Calculated properties

Q: What does DFT (r2SCAN) give for neutral hydrogen in an interstitial position (Hᵢ) in SnSi₆ [C2/m] (42-atom simulation cell)?
A: The maximum host-atom displacement Δr_max is 0.281 angstrom.

Q: What does DFT (r2SCAN) give for a neutral C interstitial in Ni7B3 [P63mc] (40-atom cell)?
A: The maximum host-atom displacement Δr_max is 0.082 angstrom.

Task: estimate the DFT (r2SCAN) result for a neutral H interstitial in MgMoFe4 [F-43m] (24-atom cell) (remark: doubtful).
Answer: maximum host-atom displacement Δr_max 0.099 angstrom

Task: estimate the DFT (r2SCAN) result for a neutral nitrogen self-interstitial (Nᵢ) in Nb₂VCN₂ [P3m1] (48-atom simulation cell).
Answer: maximum host-atom displacement Δr_max 0.646 angstrom